Computed values

crystal; symmetry; functional; remark; result
SrNi4In; F-43m; r²SCAN; -; "Drude plasma energy ħΩ_p 3.12 eV; Fermi velocity vF (rms) 3.39 ×10⁵ m/s; bulk resistivity × electron mean free path 17.9 ×10⁻¹⁶ Ω m²; transport spin polarization -22 %"
BaGeO3; P-62m; r²SCAN; -; "average partial charge on barium by Bader partitioning 1.63 e; average partial charge on germanium by Bader partitioning 2.42 e; average partial charge on oxygen by Bader partitioning -1.35 e"
Y4MnSe7; Cm; r²SCAN+rVV10; -; "⟨V_Bader⟩(Y) 15.2 Å^3; ⟨V_Bader⟩(Mn) 12.6 Å^3; ⟨V_Bader⟩(Se) 32.0 Å^3"
VFeIrPt; Pmmm; r²SCAN; -; electronic density of states at the Fermi level N(EF) 0.49 per eV per atom
BaSrSb2; P-62m; r²SCAN+rVV10; -; "rate of change of the band gap with pressure -2.8 meV/GPa; computed derivative of the band gap with respect to ln V 0.10 eV; computed derivative of the smallest direct gap with respect to ln V 0.23 eV; modulus of hydrostatic compression 33.7 GPa"
cubic SrTiO3; Pm-3m; r²SCAN; -; "electron effective mass mn* (density of states) 2.3 m_e; effective conduction band density of states (300 K) 8.9e+19 cm⁻³; energy distance from the lowest conduction band to the next 0.00 eV; hole mass 1.8 m_e; mh* (DOS) 5.2 m_e; Nv at 300 K 3e+20 cm⁻³"
TiVCrMn; P4mm; r²SCAN; -; "Mn 3d orbital occupancy per atom 5.8; centre of gravity of the occupied Mn 3d states with respect to the Fermi energy -2.29 eV"
NpTe2Br2; C2/m; r²SCAN+rVV10; -; "mh* (DOS) 4.0 m_e; Nv at 300 K 2e+20 cm⁻³; E(VB) − E(VB−1) in the spin channel of the valence-band maximum 0.19 eV"
CsPa2Br8; P-1; r²SCAN+rVV10; -; "electron effective mass mn* (density of states) 8.8 m_e; effective conduction band density of states (300 K) 6.5e+20 cm⁻³; energy separation to the next conduction band of the same spin 0.38 eV; E_CBM(opposite spin) − E_CBM 0.76 eV; hole mass 29 m_e; mh* (DOS) 9.6 m_e"
CaY2ScSe4; P2/m; r²SCAN; -; "Ca 3d contribution to N(EF) in states per eV per Ca atom 0.26; Y 4d contribution to N(EF) in states per eV per Y atom 0.87; Sc 3d contribution to N(EF) in states per eV per Sc atom 1.35; Se 4p contribution to N(EF) in states per eV per Se atom 0.066"
C9H20Cl2O4Ti; P-1; r²SCAN+rVV10 shifted to the HSE06 gap; -; "n(0) 1.66; electronic contribution to the dielectric constant 2.77; refractive index at 589 nm 1.69; Δn (long-wavelength limit) 0.074; birefringence Δn at 589 nm 0.082; Abbe number Vd 32"
Hf5Sb3; Pnma; r²SCAN; -; Fermi-level DOS including spin-orbit effects 0.63 per eV per atom
Zr2Ni2Rh4B; I4/mmm; r²SCAN; metallic, and in good metals electrons carry most of the heat; "Pugh's ratio B/G 2.52; longitudinal elastic wave velocity (vl) 5.89 km/s; transverse elastic wave velocity vt 3.00 km/s; average elastic wave velocity vm 3.36 km/s; ΘD 419 K; amorphous limit of the lattice thermal conductivity 1.2 W m⁻¹ K⁻¹"
KV10S16; P2/c; r²SCAN; -; "Drude plasma energy ħΩ_p 0.50 eV; Fermi velocity vF (rms) 1.37 ×10⁵ m/s; bulk resistivity × electron mean free path 286 ×10⁻¹⁶ Ω m²; minimum unscreened plasma frequency 0.09 eV; plasma frequency along the direction where it is highest 0.72 eV; ρλ along the most favorable axis 142 ×10⁻¹⁶ Ω m²"
FeTi3(PO4)6; R3; r²SCAN+U; -; saturation magnetisation μ_0M_s 0.20 T
LaMnAl4; Pmma; r²SCAN; -; "d(log moment)/d(log volume) 1.67; modulus of hydrostatic compression 72.7 GPa"